DFT-HSE06 run on diamond cubic silicon, N interstitial, charge 0, spin 1/2, about Cs symmetry, nucleus: Si with 1 N at 1.77 Å and 3 Si at 2.33 to 2.46 Å, 3.01 Å from the atom with the most spin (remark: the isotropic part lacks core polarization) finished: principal ²⁹Si hyperfine value (smallest in size) = -52.8 MHz, principal ²⁹Si hyperfine value (middle in size) = -53.7 MHz, principal ²⁹Si hyperfine value (largest in size) = -57.7 MHz